- α-alumina [R-3c, #167], N_O defect, neutral, 1 unpaired electron, 1e20 defects/cm³: PBEsol (partly with r2SCAN force constants) + T-matrix and Boltzmann transport (remark: the same calculation in r2SCAN missed its lab check; leaves out scattering by the defect's spin or reorientation) avg. phonon-defect scattering rate (ΔM only, f = 2 THz) 0.00042 ns⁻¹, avg. phonon-defect scattering rate (ΔM only, f = 3 THz) 0.0021 ns⁻¹, avg. phonon-defect scattering rate (ΔM only, f = 4 THz) 0.0067 ns⁻¹, avg. phonon-defect scattering rate (ΔM only, f = 6 THz) 0.037 ns⁻¹, avg. phonon-defect scattering rate (ΔM only, f = 8 THz) 0.083 ns⁻¹, avg. phonon-defect scattering rate (ΔM only, f = 12 THz) 2.4 ns⁻¹
- cubic indium arsenide [F-43m, #216], Zr_In defect, charge +1, no free-carrier scattering: PBEsol (partly with r2SCAN force constants) + T-matrix and Boltzmann transport (remark: the same calculation in r2SCAN missed its lab check on dopants that give free carriers; the defect's scattering is probably a little low; the host's gap nearly or wholly closes in this functional) lattice thermal conductivity at 300 K for a defect concentration of 1 × 10¹⁷ cm⁻³ 20.8 W/mK, κL at 300 K with 1 × 10¹⁸ defects/cm³ 20.6 W/mK, κL at 300 K with 1 × 10¹⁹ defects/cm³ 18.7 W/mK, phonon thermal conductivity at 300 K and a defect density of 1 × 10²⁰ cm⁻³ 12.1 W/mK, lattice thermal conductivity (LTC) with 1 × 10^21 defects/cm^3 at T = 300 K 5.65 W/mK
- pre-reaction complex of the gas-phase protolysis InCl3 + CH3OH → In(CH3O)Cl2 + HCl, singlet: PBE0-D3(BJ)//ωB97X-D3(BJ) (remark: not checked against measurements) enthalpy relative to the separated reactants at 298 K -86.4 kJ mol⁻¹
- dissociation of adsorbed CH2C into adsorbed CHC and H on Mo(110): rev-vdW-DF2 (remark: the saddle is mainly another motion than the bond's breaking) C-H bond length in the transition state (breaking bond) 1.19 angstrom, abs(ν_imag) at the TS, rigid slab 138 cm⁻¹, Q_ads^TS (Bader, net) -1.20 e, zero-point energy correction to the forward activation energy -0.03 eV